Calculated properties

We ran HSE06 hybrid DFT on GdTa$_4$O$_{12}$ in Pm and found that its calculated band-gap energy is 1.50 eV.

When Ti$_6$NbIn$_3$ in P2$_1$/m is calculated with r2SCAN meta-GGA, the mean atoms-in-molecules (AIM) charge on Ti is 0.75 e, the mean atoms-in-molecules (AIM) charge on Nb is -0.99 e and the mean atoms-in-molecules (AIM) charge on In is -1.17 e.

We ran r2SCAN meta-GGA on ZrIrCu$_2$ in I4/mmm and found that its NN Cu–Cu separation is 2.69 Å and its d$_{NN}$(Zr–Ir) is 2.69 Å.

When EuAl in Pmmn is calculated with r2SCAN meta-GGA, the magnetization is 1.58 T and the P(E$_F$) is 58 %.

We ran r2SCAN+rVV10 on BaCaAuBi in F-43m and found that its ΔE$_f$ is -0.92 eV per atom.

We ran r2SCAN meta-GGA on BaCaCu$_2$Si$_2$ in P-3m1 and found that its visible transmittance T$_{vis}$ at a film thickness of 10 nm is 45 %, its spectral extent of optical hyperbolicity is 0.06 eV and its mean imaginary part of the interband dielectric function from 800 to 2500 nm is 19.

When orthorhombic Pr2USe5 in Pnma is calculated with r2SCAN+rVV10, the shear modulus is 35.1 GPa, the elastic modulus is 89.9 GPa, the Poisson's ratio is 0.28, the density is 7.32 g/cm3, the B is 67.1 GPa and the elastic anisotropy (universal index) is 0.13.

We ran r2SCAN meta-GGA on Cu$_3$Ag in C2/m and found that its spectral extent of optical hyperbolicity is 0.00 eV and its mean imaginary part of the interband dielectric function from 800 to 2500 nm is 3.7.

When Na$_2$CdOTe in P4/mmm is calculated with r2SCAN meta-GGA, the 4d-projected electron count per Cd site in the occupied bands is 9.9, the centroid of the occupied Cd 4d PDOS (E$_{VBM}$ = 0) is -8.04 eV, the 2p-projected electron count per O site in the occupied bands is 5.3, the centroid of the occupied O 2p PDOS (E$_{VBM}$ = 0) is -1.88 eV, the 5s-projected electron count per Te site in the occupied bands is 1.8 and the centroid of the occupied Te 5s PDOS (E$_{VBM}$ = 0) is -9.98 eV.

We ran r2SCAN meta-GGA on ordered Sc$_2$Mg$_{0.5}$Zn$_{0.5}$ in P4/mmm and found that its density of electronic states at ε$_F$ is 0.70 per eV per atom.

We ran r2SCAN meta-GGA on Sc$_3$SnCN in P-3m1 and found that its density of electronic states at ε$_F$ is 0.33 per eV per atom.

When Zr$_2$NiRhCu$_2$In$_2$ in P-4m2 is calculated with r2SCAN meta-GGA, the real permittivity ε′ at 633 nm is 5.2 and the ε$_2$ at 633 nm is 16.